Relaxed structures from a DFT study of F on S's site in free-standing monolayer MoS2 (2H) under 2% biaxial tension

They can include metastable forms and reference structures, such as a clean host or a free molecule. Learned potentials proposed many of the starting structures, and made any amorphous part.

A slab (FMo36S71, charge +2, net moment 1 μB), relaxed in r2SCAN+rVV10:
108
Lattice="19.4144 0 0 -9.7072 16.8134 0 0 0 19" pbc="T T F"
S 0.002 1.868 7.943
S 3.232 1.896 7.96
S 6.466 1.875 7.982
S 9.707 1.872 7.98
S 12.949 1.876 7.975
S 16.186 1.898 7.954
S 1.641 4.65 7.959
S -1.64 4.652 7.956
S 4.858 4.672 7.984
S 8.089 4.672 7.984
S 11.324 4.673 7.982
S 14.556 4.674 7.981
S -3.241 7.463 7.979
S 0 7.458 7.97
S 3.24 7.463 7.98
S 6.474 7.47 7.984
S 9.706 7.472 7.984
S 12.939 7.472 7.983
S -4.859 10.272 7.983
S -1.622 10.267 7.979
S 1.62 10.267 7.977
S 4.858 10.271 7.98
S 8.092 10.273 7.983
S 11.323 10.273 7.985
S -6.481 13.077 7.983
S -3.244 13.077 7.98
S -0.002 13.076 7.977
S 3.242 13.077 7.975
S 6.482 13.077 7.977
S 9.708 13.071 7.984
S -8.115 15.869 7.96
S -4.865 15.885 7.973
S -1.623 15.883 7.979
S 1.622 15.884 7.975
S 4.867 15.886 7.966
S 8.12 15.869 7.956
Mo 0.002 0.011 9.476
Mo 3.208 0.017 9.492
Mo 6.462 0.006 9.512
Mo 9.708 0.003 9.511
Mo 12.955 0.006 9.504
Mo 16.21 0.017 9.485
Mo -1.609 2.797 9.473
Mo 1.611 2.797 9.477
Mo 4.847 2.806 9.52
Mo 8.087 2.804 9.517
Mo 11.329 2.804 9.513
Mo 14.57 2.805 9.514
Mo 0 5.569 9.489
Mo 3.235 5.595 9.519
Mo 6.473 5.604 9.521
Mo 9.707 5.604 9.519
Mo 12.941 5.604 9.518
Mo 16.179 5.595 9.516
Mo -1.619 8.393 9.509
Mo 1.618 8.393 9.509
Mo 4.854 8.402 9.516
Mo 8.089 8.406 9.519
Mo 11.324 8.406 9.519
Mo 14.559 8.402 9.517
Mo -3.24 11.206 9.514
Mo 0 11.203 9.509
Mo 3.239 11.207 9.51
Mo 6.475 11.21 9.515
Mo 9.707 11.207 9.521
Mo 12.938 11.209 9.519
Mo -4.865 14.017 9.513
Mo -1.622 14.013 9.511
Mo 1.622 14.013 9.507
Mo 4.865 14.017 9.505
Mo 8.097 14.017 9.516
Mo 11.318 14.016 9.52
F 0.002 1.868 10.701
S 3.197 1.876 11.032
S 9.709 1.867 11.047
S 12.952 1.867 11.045
S 16.22 1.874 11.026
S -1.604 4.63 11.028
S 1.602 4.63 11.031
S 0 7.44 11.034
S -3.233 7.464 11.048
S 3.232 7.466 11.049
S -1.617 10.265 11.043
S 1.618 10.267 11.041
S 4.854 10.275 11.047
S -3.242 13.08 11.044
S 0.001 13.076 11.04
S 3.243 13.082 11.039
S 6.475 13.084 11.046
S -8.115 15.912 11.031
S -4.88 15.895 11.037
S -1.623 15.882 11.043
S 1.627 15.882 11.039
S 4.882 15.895 11.029
S 8.116 15.913 11.028
S 6.465 1.868 11.051
S 4.853 4.67 11.057
S 8.09 4.669 11.054
S 11.325 4.668 11.052
S 14.561 4.669 11.053
S 6.47 7.473 11.054
S 9.706 7.471 11.054
S 12.942 7.471 11.054
S -4.855 10.273 11.05
S 8.087 10.275 11.054
S 11.324 10.274 11.055
S -6.477 13.083 11.052
S 9.706 13.078 11.056

A slab (FMo36S71, charge +1), relaxed in r2SCAN+rVV10:
108
Lattice="19.4144 0 0 -9.7072 16.8134 0 0 0 19" pbc="T T F"
S 0.002 1.867 7.941
S 3.235 1.896 7.958
S 6.469 1.875 7.982
S 9.707 1.871 7.982
S 12.947 1.875 7.977
S 16.183 1.897 7.954
S -1.641 4.654 7.954
S 1.641 4.652 7.956
S 4.86 4.674 7.983
S 8.09 4.672 7.985
S 11.324 4.673 7.983
S 14.554 4.674 7.981
S -3.241 7.466 7.978
S 0 7.461 7.969
S 3.24 7.465 7.979
S 6.474 7.472 7.984
S 9.707 7.472 7.985
S 12.939 7.472 7.983
S -4.858 10.273 7.983
S -1.621 10.27 7.978
S 1.62 10.27 7.978
S 4.857 10.272 7.981
S 8.091 10.272 7.984
S 11.323 10.273 7.985
S -6.479 13.076 7.982
S -3.241 13.077 7.98
S -0.001 13.077 7.979
S 3.241 13.077 7.978
S 6.48 13.076 7.979
S 9.708 13.069 7.984
S -8.114 15.868 7.959
S -4.862 15.884 7.973
S -1.621 15.882 7.98
S 1.621 15.883 7.978
S 4.864 15.884 7.968
S 8.118 15.867 7.956
Mo 0.002 0.01 9.475
Mo 3.21 0.016 9.491
Mo 6.463 0.005 9.513
Mo 9.708 0.002 9.515
Mo 12.953 0.005 9.509
Mo 16.209 0.016 9.486
Mo -1.609 2.798 9.472
Mo 1.611 2.798 9.474
Mo 4.848 2.806 9.519
Mo 8.088 2.804 9.52
Mo 11.328 2.804 9.517
Mo 14.569 2.805 9.515
Mo -0.001 5.571 9.487
Mo 3.235 5.596 9.518
Mo 6.473 5.605 9.522
Mo 9.707 5.604 9.521
Mo 12.941 5.605 9.52
Mo 16.179 5.597 9.515
Mo -1.619 8.395 9.51
Mo 1.618 8.395 9.51
Mo 4.854 8.403 9.518
Mo 8.089 8.406 9.522
Mo 11.324 8.406 9.521
Mo 14.559 8.403 9.518
Mo -3.238 11.207 9.516
Mo 0 11.204 9.513
Mo 3.238 11.207 9.514
Mo 6.475 11.21 9.518
Mo 9.707 11.207 9.522
Mo 12.94 11.209 9.52
Mo -4.863 14.016 9.513
Mo -1.621 14.012 9.514
Mo 1.622 14.012 9.512
Mo 4.864 14.016 9.509
Mo 8.097 14.016 9.518
Mo 11.319 14.015 9.519
F 0.004 1.868 10.701
S 3.198 1.875 11.03
S 12.951 1.868 11.049
S 16.219 1.874 11.027
S -1.605 4.633 11.026
S 1.602 4.632 11.029
S 0 7.441 11.034
S -3.233 7.466 11.05
S -1.617 10.266 11.047
S 1.617 10.267 11.046
S -3.242 13.08 11.049
S 0.001 13.076 11.047
S 3.242 13.081 11.046
S -8.113 15.912 11.03
S -4.879 15.894 11.039
S -1.624 15.882 11.048
S 1.626 15.881 11.046
S 4.882 15.895 11.034
S 8.117 15.912 11.029
S 6.466 1.868 11.053
S 9.709 1.867 11.053
S 4.853 4.67 11.058
S 8.09 4.669 11.059
S 11.325 4.668 11.057
S 14.561 4.67 11.054
S 3.232 7.467 11.051
S 6.47 7.473 11.058
S 9.707 7.472 11.058
S 12.943 7.473 11.057
S -4.853 10.273 11.053
S 4.853 10.275 11.052
S 8.088 10.275 11.058
S 11.325 10.274 11.058
S -6.475 13.082 11.053
S 6.475 13.083 11.05
S 9.707 13.077 11.058

A slab (FMo36S71, net moment 1 μB), relaxed in r2SCAN+rVV10:
108
Lattice="19.4144 0 0 -9.7072 16.8134 0 0 0 19" pbc="T T F"
S 16.119 1.847 7.914
S -1.63 4.733 7.914
S -0.014 1.876 8.004
S 3.232 1.888 7.991
S 6.47 1.871 7.996
S 9.7 1.867 7.993
S 12.92 1.862 7.975
S 1.64 4.634 8.004
S 4.854 4.672 8.013
S 8.083 4.673 8.004
S 11.314 4.673 7.99
S 14.545 4.679 7.969
S -3.242 7.495 7.975
S 0.011 7.471 7.992
S 3.239 7.459 8.015
S 6.47 7.472 8.014
S 9.701 7.476 8.005
S 12.935 7.481 7.99
S -4.857 10.282 7.993
S -1.614 10.277 7.992
S 1.625 10.271 8.005
S 4.858 10.272 8.015
S 8.089 10.276 8.014
S 11.319 10.278 8.004
S -6.476 13.077 7.996
S -3.235 13.077 7.992
S 0.004 13.074 7.997
S 3.243 13.072 8.005
S 6.485 13.081 8.015
S 9.705 13.076 8.013
S -8.109 15.873 7.991
S -4.854 15.879 7.986
S -1.617 15.878 7.992
S 1.618 15.874 7.993
S 4.861 15.87 7.992
S 8.132 15.878 8.004
Mo 17.709 2.854 9.373
Mo 0.029 0.011 9.534
Mo 3.23 0.004 9.516
Mo 6.471 0 9.527
Mo 9.707 -0.001 9.528
Mo 12.945 0.002 9.522
Mo 16.196 0.007 9.513
Mo 1.623 2.771 9.535
Mo 4.856 2.798 9.541
Mo 8.088 2.801 9.535
Mo 11.321 2.801 9.524
Mo 14.547 2.797 9.493
Mo -3.239 5.619 9.493
Mo 0.002 5.586 9.513
Mo 6.471 5.602 9.548
Mo 9.705 5.604 9.536
Mo 12.938 5.607 9.517
Mo -4.855 8.411 9.524
Mo -1.619 8.404 9.522
Mo 1.618 8.401 9.539
Mo 8.089 8.407 9.548
Mo 11.324 8.408 9.536
Mo -6.471 11.211 9.535
Mo -3.235 11.21 9.528
Mo 0.002 11.207 9.534
Mo 3.237 11.208 9.545
Mo 9.708 11.21 9.548
Mo -8.085 14.01 9.541
Mo -4.854 14.012 9.527
Mo -1.617 14.011 9.529
Mo 1.621 14.01 9.534
Mo 4.859 14.013 9.54
Mo 3.232 5.587 9.554
Mo 4.853 8.401 9.551
Mo 6.476 11.212 9.551
Mo 8.102 14.023 9.554
F 0.28 1.707 10.83
S 16.217 1.893 11.008
S -1.62 4.625 11.008
S 14.567 4.667 11.033
S 3.235 1.859 11.065
S 6.476 1.861 11.071
S 9.71 1.865 11.066
S 12.949 1.872 11.053
S 1.588 4.63 11.067
S 4.855 4.661 11.085
S 8.094 4.665 11.077
S 11.331 4.668 11.062
S -3.236 7.465 11.053
S -0.007 7.452 11.057
S 3.228 7.463 11.083
S 6.472 7.47 11.086
S 9.712 7.47 11.077
S 12.947 7.468 11.062
S -4.85 10.274 11.066
S -1.619 10.269 11.064
S 1.614 10.271 11.076
S 4.853 10.275 11.085
S 8.092 10.275 11.086
S 11.332 10.273 11.076
S -6.463 13.077 11.071
S -3.236 13.078 11.064
S -0.001 13.077 11.068
S 3.237 13.082 11.076
S 6.476 13.088 11.083
S 9.716 13.08 11.086
S -8.082 15.885 11.065
S -4.86 15.883 11.058
S -1.619 15.878 11.064
S 1.623 15.883 11.064
S 4.868 15.895 11.057
S 8.11 15.925 11.067

A slab (FMo36S71, net moment 1 μB), relaxed in r2SCAN+rVV10:
108
Lattice="19.4144 0 0 -9.7072 16.8134 0 0 0 19" pbc="T T F"
S 16.116 1.848 7.912
S -1.632 4.734 7.912
S -0.016 1.877 8.001
S 3.231 1.89 7.988
S 6.468 1.873 7.996
S 9.697 1.868 7.992
S 12.918 1.863 7.974
S 1.639 4.636 8.002
S 4.852 4.674 8.013
S 8.081 4.675 8.004
S 11.311 4.674 7.99
S 14.542 4.681 7.968
S -3.244 7.497 7.974
S 0.01 7.473 7.992
S 3.238 7.461 8.016
S 6.468 7.474 8.016
S 9.698 7.478 8.006
S 12.932 7.483 7.99
S -4.859 10.283 7.993
S -1.615 10.279 7.993
S 1.624 10.272 8.006
S 4.857 10.273 8.017
S 8.086 10.277 8.016
S 11.317 10.279 8.004
S -6.477 13.077 7.996
S -3.236 13.078 7.991
S 0.003 13.075 7.997
S 3.241 13.073 8.006
S 6.483 13.081 8.016
S 9.703 13.076 8.013
S -8.111 15.872 7.988
S -4.856 15.88 7.985
S -1.619 15.879 7.991
S 1.616 15.875 7.992
S 4.858 15.871 7.992
S 8.129 15.878 8.002
Mo 17.706 2.854 9.371
Mo 0.027 0.011 9.531
Mo 3.227 0.005 9.514
Mo 6.469 0.001 9.526
Mo 9.705 0 9.528
Mo 12.942 0.003 9.521
Mo 16.194 0.008 9.512
Mo 1.622 2.773 9.531
Mo 4.855 2.8 9.54
Mo 8.086 2.802 9.535
Mo 11.318 2.802 9.523
Mo 14.544 2.799 9.492
Mo -3.241 5.62 9.492
Mo 0 5.587 9.512
Mo 6.469 5.604 9.549
Mo 9.703 5.605 9.537
Mo 12.936 5.608 9.517
Mo -4.857 8.412 9.523
Mo -1.621 8.405 9.522
Mo 1.617 8.402 9.54
Mo 8.087 8.408 9.55
Mo 11.322 8.41 9.537
Mo -6.473 11.212 9.535
Mo -3.237 11.211 9.528
Mo 0 11.208 9.535
Mo 3.236 11.209 9.547
Mo 9.707 11.211 9.549
Mo -8.087 14.011 9.54
Mo -4.856 14.013 9.526
Mo -1.619 14.012 9.529
Mo 1.619 14.012 9.535
Mo 4.857 14.014 9.54
Mo 3.23 5.589 9.554
Mo 4.851 8.402 9.553
Mo 6.474 11.213 9.553
Mo 8.1 14.024 9.554
F 0.276 1.709 10.826
S 16.215 1.894 11.006
S -1.623 4.626 11.006
S 14.565 4.668 11.031
S 3.232 1.86 11.063
S 6.473 1.862 11.07
S 9.708 1.866 11.065
S 12.947 1.873 11.052
S 1.586 4.63 11.065
S 4.853 4.662 11.085
S 8.092 4.666 11.077
S 11.329 4.669 11.062
S -3.238 7.466 11.052
S -0.009 7.452 11.057
S 3.226 7.464 11.084
S 6.471 7.471 11.088
S 9.71 7.471 11.078
S 12.946 7.469 11.062
S -4.852 10.275 11.065
S -1.621 10.269 11.064
S 1.612 10.272 11.077
S 4.851 10.276 11.086
S 8.09 10.276 11.088
S 11.33 10.275 11.077
S -6.465 13.079 11.07
S -3.238 13.079 11.063
S -0.003 13.078 11.068
S 3.235 13.083 11.077
S 6.474 13.09 11.084
S 9.714 13.082 11.085
S -8.085 15.887 11.063
S -4.863 15.885 11.057
S -1.621 15.88 11.063
S 1.621 15.885 11.064
S 4.866 15.897 11.057
S 8.108 15.927 11.065

A slab (FMo36S71, charge +1), relaxed in HSE06:
108
Lattice="19.28 0 0 -9.64 16.697 0 0 0 19" pbc="T T F"
S 0.001 1.855 7.949
S 3.211 1.884 7.964
S 6.425 1.862 7.985
S 9.64 1.86 7.987
S 12.856 1.863 7.983
S 16.071 1.886 7.962
S -1.631 4.62 7.962
S 1.631 4.619 7.963
S 4.827 4.642 7.988
S 8.035 4.641 7.991
S 11.245 4.641 7.99
S 14.453 4.642 7.987
S -3.219 7.415 7.984
S 0 7.409 7.975
S 3.219 7.415 7.984
S 6.43 7.42 7.99
S 9.64 7.421 7.993
S 12.849 7.421 7.99
S -4.824 10.202 7.988
S -1.609 10.199 7.982
S 1.608 10.199 7.981
S 4.824 10.201 7.986
S 8.036 10.201 7.99
S 11.245 10.201 7.991
S -6.434 12.985 7.986
S -3.219 12.987 7.983
S -0.001 12.986 7.982
S 3.218 12.987 7.981
S 6.435 12.985 7.983
S 9.641 12.978 7.988
S -8.06 15.758 7.964
S -4.83 15.775 7.977
S -1.61 15.773 7.983
S 1.609 15.773 7.981
S 4.83 15.775 7.974
S 8.063 15.757 7.963
Mo 0.001 0.007 9.475
Mo 3.186 0.016 9.49
Mo 6.418 0.006 9.509
Mo 9.64 0.002 9.512
Mo 12.863 0.006 9.506
Mo 16.096 0.016 9.486
Mo -1.601 2.78 9.474
Mo 1.602 2.779 9.475
Mo 4.814 2.786 9.516
Mo 8.031 2.785 9.517
Mo 11.249 2.785 9.516
Mo 14.466 2.786 9.513
Mo 0 5.533 9.487
Mo 3.213 5.559 9.515
Mo 6.428 5.566 9.521
Mo 9.64 5.566 9.521
Mo 12.851 5.567 9.52
Mo 16.067 5.559 9.514
Mo -1.608 8.338 9.507
Mo 1.607 8.338 9.507
Mo 4.821 8.345 9.516
Mo 8.033 8.348 9.521
Mo 11.246 8.348 9.521
Mo 14.459 8.345 9.516
Mo -3.216 11.13 9.512
Mo 0 11.127 9.509
Mo 3.215 11.13 9.511
Mo 6.43 11.132 9.516
Mo 9.64 11.129 9.521
Mo 12.85 11.132 9.518
Mo -4.83 13.919 9.509
Mo -1.61 13.916 9.51
Mo 1.61 13.916 9.508
Mo 4.83 13.919 9.506
Mo 8.04 13.918 9.514
Mo 11.241 13.918 9.516
F 0.002 1.855 10.695
S 3.179 1.862 11.021
S 6.421 1.855 11.043
S 9.641 1.854 11.043
S 12.86 1.854 11.04
S 16.101 1.861 11.019
S -1.595 4.606 11.019
S 1.594 4.605 11.02
S 4.82 4.638 11.047
S 8.034 4.637 11.05
S 11.247 4.637 11.049
S 14.46 4.638 11.046
S -3.21 7.415 11.041
S 0 7.392 11.025
S 3.209 7.416 11.041
S 6.425 7.422 11.049
S 12.854 7.421 11.049
S -4.819 10.203 11.044
S -1.605 10.196 11.036
S 1.606 10.197 11.036
S 4.819 10.204 11.042
S 8.032 10.204 11.049
S 11.247 10.204 11.05
S -6.429 12.992 11.043
S -3.218 12.99 11.037
S 0.001 12.986 11.035
S 3.219 12.991 11.035
S 6.429 12.992 11.041
S 9.64 12.987 11.047
S -8.056 15.796 11.021
S -4.844 15.783 11.028
S -1.612 15.772 11.037
S 1.614 15.772 11.035
S 4.845 15.784 11.024
S 8.056 15.796 11.02
S 9.64 7.421 11.051

A slab (FMo36S71, net moment 1 μB), relaxed in HSE06:
108
Lattice="19.28 0 0 -9.64 16.697 0 0 0 19" pbc="T T F"
S 16.002 1.828 7.92
S -1.615 4.708 7.919
S 12.828 1.847 7.981
S -0.014 1.863 8.013
S 3.208 1.877 8
S 6.425 1.859 8.003
S 9.632 1.854 7.999
S 1.631 4.603 8.015
S 4.82 4.641 8.021
S 8.027 4.642 8.011
S 11.234 4.641 7.995
S 14.444 4.647 7.975
S -3.219 7.447 7.981
S 0.013 7.42 8.004
S 3.218 7.409 8.026
S 6.424 7.422 8.024
S 9.632 7.425 8.012
S 12.845 7.431 7.995
S -4.823 10.212 7.999
S -1.601 10.207 8.001
S 1.615 10.2 8.016
S 4.825 10.201 8.027
S 8.031 10.205 8.024
S 11.24 10.208 8.011
S -6.431 12.986 8.003
S -3.212 12.987 7.999
S 0.005 12.983 8.007
S 3.221 12.981 8.016
S 6.439 12.988 8.026
S 9.637 12.985 8.021
S -8.055 15.763 8.001
S -4.82 15.77 7.994
S -1.606 15.768 7.999
S 1.607 15.763 8.001
S 4.828 15.758 8.004
S 8.076 15.765 8.015
Mo 17.579 2.837 9.371
Mo 0.028 0.007 9.538
Mo 3.208 0.003 9.517
Mo 6.426 0 9.526
Mo 9.64 -0.002 9.528
Mo 12.854 0.002 9.523
Mo 16.084 0.004 9.517
Mo 1.615 2.754 9.538
Mo 4.824 2.78 9.54
Mo 8.032 2.782 9.533
Mo 11.241 2.782 9.522
Mo 14.443 2.777 9.49
Mo 0.006 5.549 9.517
Mo -3.217 5.584 9.49
Mo 6.427 5.564 9.549
Mo 9.638 5.566 9.535
Mo 12.848 5.569 9.514
Mo -1.608 8.347 9.523
Mo 1.608 8.344 9.543
Mo 8.033 8.349 9.549
Mo -4.822 8.354 9.522
Mo 11.246 8.351 9.535
Mo -6.426 11.134 9.533
Mo -3.212 11.133 9.528
Mo 0.002 11.129 9.536
Mo 3.215 11.13 9.549
Mo 9.641 11.132 9.549
Mo -8.029 13.912 9.541
Mo -4.82 13.915 9.526
Mo -1.606 13.914 9.529
Mo 1.61 13.913 9.536
Mo 4.825 13.915 9.543
Mo 3.211 5.551 9.556
Mo 4.82 8.343 9.555
Mo 6.431 11.133 9.555
Mo 8.045 13.924 9.556
F 0.285 1.69 10.831
S 12.858 1.86 11.043
S 16.097 1.883 11
S -1.615 4.598 11
S 14.466 4.635 11.021
S -3.216 7.415 11.043
S -4.826 15.773 11.049
S 3.218 1.846 11.058
S 6.432 1.848 11.062
S 9.642 1.853 11.056
S 1.581 4.602 11.061
S 4.824 4.629 11.078
S 8.039 4.633 11.068
S 11.253 4.636 11.052
S -0.008 7.403 11.052
S 3.207 7.413 11.079
S 6.429 7.418 11.08
S 9.646 7.418 11.068
S 12.858 7.417 11.052
S -4.817 10.203 11.056
S -1.609 10.198 11.057
S 1.602 10.201 11.071
S 4.82 10.204 11.081
S 8.037 10.203 11.081
S 11.254 10.202 11.068
S -6.418 12.986 11.062
S -3.213 12.988 11.055
S -0.001 12.987 11.061
S 3.214 12.992 11.072
S 6.431 12.996 11.079
S 9.649 12.988 11.079
S -8.023 15.771 11.058
S -1.608 15.769 11.055
S 1.611 15.774 11.057
S 4.832 15.785 11.052
S 8.051 15.809 11.062

A slab (FMo36S71, charge -1, net moment 2 μB), relaxed in r2SCAN+rVV10:
108
Lattice="19.4144 0 0 -9.7072 16.8134 0 0 0 19" pbc="T T F"
S 3.303 1.843 7.914
S 1.632 4.737 7.913
S 0.023 1.879 8.006
S 6.498 1.858 7.978
S 9.717 1.865 7.996
S 12.945 1.87 8
S 16.178 1.881 7.991
S -1.639 4.643 8.001
S 4.871 4.677 7.972
S 8.102 4.672 7.993
S 11.332 4.672 8.008
S 14.562 4.674 8.015
S -3.238 7.462 8.017
S -0.008 7.475 7.995
S 3.243 7.497 7.978
S 6.481 7.479 7.993
S 9.716 7.475 8.009
S 12.946 7.473 8.018
S -4.855 10.271 8.019
S -1.624 10.272 8.009
S 1.615 10.278 7.995
S 4.859 10.281 7.997
S 8.096 10.276 8.009
S 11.329 10.273 8.019
S -6.48 13.077 8.018
S -3.239 13.07 8.009
S -0.003 13.073 8
S 3.233 13.075 7.996
S 6.477 13.074 8.001
S 9.713 13.072 8.016
S -8.122 15.87 8.001
S -4.854 15.867 7.995
S -1.615 15.871 7.996
S 1.617 15.874 7.995
S 4.851 15.875 7.987
S 8.102 15.867 7.991
Mo 1.725 2.862 9.375
Mo 3.226 0.006 9.512
Mo 4.872 2.793 9.494
Mo 8.095 2.799 9.525
Mo 11.327 2.8 9.536
Mo 14.56 2.799 9.541
Mo 17.785 2.782 9.523
Mo 0.003 5.59 9.511
Mo 3.24 5.621 9.494
Mo 6.477 5.605 9.518
Mo 9.71 5.603 9.538
Mo 12.945 5.602 9.549
Mo -1.616 8.402 9.541
Mo 1.62 8.407 9.523
Mo 4.857 8.409 9.525
Mo 8.092 8.405 9.539
Mo -3.235 11.207 9.548
Mo 0 11.206 9.536
Mo 3.235 11.208 9.531
Mo 6.473 11.208 9.537
Mo 9.709 11.208 9.55
Mo -4.855 14.011 9.541
Mo -1.618 14.009 9.536
Mo 1.617 14.008 9.531
Mo 4.852 14.011 9.528
Mo 8.089 14.008 9.542
Mo -3.233 16.811 9.523
Mo 0.001 16.809 9.53
Mo 3.237 16.808 9.528
Mo 6.473 16.811 9.515
Mo 9.684 16.809 9.523
Mo 16.184 5.592 9.552
Mo -4.851 8.402 9.554
Mo 11.327 8.405 9.551
Mo -6.472 11.209 9.554
Mo -8.095 14.018 9.553
F -0.268 1.713 10.808
S 3.203 1.889 11.009
S 1.623 4.629 11.008
S 4.848 4.664 11.03
S 6.469 1.868 11.052
S 9.707 1.864 11.065
S 12.941 1.859 11.068
S 16.183 1.858 11.058
S -1.587 4.632 11.06
S 8.084 4.667 11.061
S 11.323 4.664 11.076
S 14.564 4.662 11.082
S -3.226 7.463 11.083
S 0.01 7.454 11.055
S 3.236 7.466 11.052
S 6.468 7.465 11.062
S 9.705 7.468 11.077
S 12.944 7.469 11.086
S -4.85 10.274 11.086
S -1.612 10.271 11.076
S 1.62 10.268 11.065
S 4.852 10.272 11.065
S 8.085 10.272 11.076
S 11.325 10.273 11.087
S -6.473 13.086 11.083
S -3.234 13.08 11.076
S 0.003 13.076 11.069
S 3.236 13.076 11.064
S 6.465 13.075 11.068
S 9.704 13.08 11.083
S -8.106 15.922 11.06
S -4.863 15.893 11.055
S -1.62 15.881 11.064
S 1.619 15.876 11.064
S 4.86 15.881 11.057
S 8.085 15.883 11.058

A slab (FMo36S71, charge -1), relaxed in r2SCAN+rVV10:
108
Lattice="19.4144 0 0 -9.7072 16.8134 0 0 0 19" pbc="T T F"
S 3.313 1.844 7.901
S 1.635 4.746 7.902
S 0.007 1.871 8.023
S 6.503 1.861 7.971
S 9.717 1.865 7.996
S 12.942 1.867 8.003
S 16.181 1.88 8.008
S -1.635 4.62 8.025
S 4.878 4.684 7.961
S 8.109 4.674 7.991
S 11.338 4.673 8.013
S 14.567 4.668 8.027
S -3.236 7.449 8.032
S -0.01 7.477 7.989
S 3.245 7.501 7.971
S 6.485 7.487 7.991
S 9.72 7.479 8.014
S 12.95 7.472 8.029
S -4.859 10.271 8.029
S -1.627 10.269 8.013
S 1.611 10.281 7.994
S 4.856 10.283 7.996
S 8.098 10.284 8.013
S 11.328 10.281 8.029
S -6.491 13.088 8.031
S -3.245 13.07 8.013
S -0.007 13.072 8
S 3.23 13.075 7.995
S 6.47 13.076 8.003
S 9.709 13.084 8.027
S -8.141 15.89 8.026
S -4.853 15.867 7.988
S -1.614 15.869 7.994
S 1.614 15.874 7.995
S 4.846 15.874 7.993
S 8.101 15.875 8.008
Mo 1.717 2.856 9.323
Mo 3.241 0.02 9.505
Mo 6.475 -0.001 9.519
Mo 4.874 2.797 9.482
Mo 8.097 2.801 9.524
Mo 11.325 2.797 9.54
Mo 0.018 5.596 9.506
Mo 3.241 5.623 9.481
Mo 6.481 5.61 9.512
Mo 9.714 5.605 9.542
Mo -1.611 8.399 9.546
Mo 1.619 8.408 9.519
Mo 4.857 8.413 9.524
Mo 8.093 8.412 9.542
Mo -0.003 11.206 9.538
Mo 3.232 11.209 9.531
Mo 6.467 11.21 9.54
Mo -4.856 14.02 9.546
Mo -1.62 14.009 9.538
Mo 1.613 14.007 9.532
Mo 4.846 14.008 9.533
Mo -0.001 16.809 9.531
Mo 3.23 16.808 9.533
Mo 6.462 16.807 9.529
Mo 19.361 0.016 9.566
Mo 17.784 2.75 9.565
Mo 14.548 2.794 9.551
Mo 12.949 5.6 9.56
Mo 16.187 5.576 9.572
Mo -4.849 8.399 9.564
Mo 11.329 8.409 9.56
Mo -6.475 11.217 9.564
Mo -3.236 11.208 9.555
Mo 9.706 11.216 9.56
Mo 8.076 14.003 9.551
Mo 11.305 14.033 9.571
F -0.406 1.635 10.92
S 3.182 1.909 10.988
S 6.465 1.871 11.05
S 1.626 4.599 10.987
S 4.846 4.666 11.019
S 3.235 7.464 11.05
S 16.154 1.849 11.08
S 9.702 1.863 11.068
S 12.93 1.854 11.078
S -1.562 4.628 11.078
S 8.083 4.669 11.061
S 11.321 4.663 11.083
S 14.561 4.654 11.099
S -3.219 7.458 11.093
S 0.017 7.45 11.056
S 6.467 7.467 11.061
S 9.703 7.47 11.083
S 12.946 7.469 11.097
S -4.851 10.276 11.095
S -1.611 10.27 11.082
S 1.618 10.267 11.065
S 4.846 10.271 11.068
S 8.081 10.275 11.083
S 11.323 10.279 11.097
S -6.476 13.099 11.093
S -3.236 13.084 11.082
S -0.002 13.075 11.072
S 3.229 13.074 11.068
S 6.453 13.072 11.078
S 9.694 13.085 11.099
S -8.096 15.95 11.077
S -4.863 15.904 11.056
S -1.623 15.883 11.065
S 1.612 15.874 11.068
S 4.846 15.874 11.068
S 8.061 15.867 11.081
